SevenNet-l3i5+D3(BJ) (machine-learned potential) predicts that BaPbSr2Hf4O12 (P4/mmm, No. 123) (remark: doubtful: the cell and its end members may not have kept one structure) has an energy of mixing from BaSrHf2O6 and PbSrHf2O6 in the P4/mmm structure of 2.343 meV/atom.